First-principles data

PET-MAD-S 1.6 (machine-learned potential) predicts that Al7P4As3 (R3, No. 146) has an energy of formation of -0.7 eV/atom. PET-OMAD-S (machine-learned potential) predicts that Mg2Cd2ZnS3Se2 (Cm, No. 8) has an energy of formation of -0.9 eV/atom. r2SCAN meta-GGA predicts that SrMgAu2Zn2 (P-3m1, No. 164) has an energy of formation of -0.6 eV/atom. PET-MAD-S 1.6 (machine-learned potential) gives BaW3Se3 (P63/m) an energy of formation of -0.7 eV/atom. rev-vdW-DF2 gives a sheet of SnInS2Br (P21/m) (1 layer) an energy of formation of -0.6 eV/atom. MS0 predicts that TaMoO4 (I4_1md, No. 109) (remark: doubtful: it includes the strain energy of another functional's geometry) has an energy of formation of -2.4 eV/atom. PET-OMAD-S (machine-learned potential) predicts that CaYTeSe (R3m, No. 160) has an energy of formation of -1.7 eV/atom. DFT-LDA gives In2SeS4 (C2/m) (remark: doubtful: it includes the strain energy of another functional's geometry) an energy of formation of -0.4 eV/atom. DFT (PBEsol) gives Ag2SnSTe2 (Cmc21) an energy of formation of -0.1 eV/atom. SevenNet-0 (machine-learned potential) predicts that MgCuAgGeO4 (I-4, No. 82) has an energy of formation of -1.4 eV/atom. r2SCAN+SOC predicts that Pd8SbSe2 (C2/m) (remark: doubtful: it includes the strain energy of another functional's geometry) has an energy of formation of -0.3 eV/atom. PET-OMat-S (machine-learned potential) predicts that Hf4Zr2FeAs2 (Amm2, No. 38) has an energy of formation of -0.6 eV/atom. r2SCAN+SOC predicts that Cs2TlCl5 (I4mm, No. 107) (remark: doubtful: it includes the strain energy of another functional's geometry) has an energy of formation of -1.6 eV/atom. r2SCAN+D4 predicts that beta-SrHN (remark: doubtful: it includes the strain energy of another functional's geometry) has an energy of formation of -0.9 eV/atom. DFT (PBEsol) gives Sc6As2S (C2/m, No. 12) an energy of formation of -1.1 eV/atom. PET-OMAD-S (machine-learned potential) gives Sr2IrGe (R3m) an energy of formation of -0.5 eV/atom. DFT (PBEsol) predicts that Tl2SeCl2Br4 (I4/m, No. 87) has an energy of formation of -0.7 eV/atom. PET-OMat-S (machine-learned potential) predicts that AgIn4 (I4/m, No. 87) has an energy of formation of 0.0 eV/atom. HSE06 hybrid DFT predicts that BaSrCdPBi (Cmc2_1, No. 36) has an energy of formation of -1.0 eV/atom. vdW-DF predicts that NbW2S3Te3 (Cm) (remark: doubtful: it includes the strain energy of another functional's geometry) has an energy of formation of -0.6 eV/atom. DFT (PBEsol) predicts that RuRhTe4 (P21/c) has an energy of formation of -0.4 eV/atom. PET-OMAD-S (machine-learned potential) predicts that HfZrNb2Si2 (I4mm, No. 107) has an energy of formation of -0.8 eV/atom. r2SCAN meta-GGA predicts that Ti6Al2O (P-3m1) has an energy of formation of -0.9 eV/atom. HSE06 hybrid DFT predicts that Sn2Ge3Se2Te3 (R3m, No. 160) has an energy of formation of -0.2 eV/atom. r2SCAN meta-GGA gives GeSi5 (P2/c, No. 13) an energy of formation of 0.0 eV/atom. r2SCAN+D3(BJ) gives In3SeF7 (P3m1, No. 156) an energy of formation of -2.4 eV/atom. TM predicts that In5PAs2Sb2 (I-4m2) (remark: doubtful: it includes the strain energy of another functional's geometry) has an energy of formation of -0.1 eV/atom. SCAN+rVV10 predicts that rocksalt radium oxide (remark: doubtful: it includes the strain energy of another functional's geometry) has an energy of formation of -2.7 eV/atom. DFT (PBEsol) predicts that MgGa2O4 (R3m) has an energy of formation of -2.2 eV/atom. PET-OMat-S (machine-learned potential) predicts that BaMgAsH (P4/nmm) has an energy of formation of -0.8 eV/atom. r2SCAN meta-GGA gives RhZn2Al6 (P-62m) an energy of formation of -0.2 eV/atom. MACE-MPA-0 (machine-learned potential) gives NiPdSi (P-62m) an energy of formation of -0.5 eV/atom.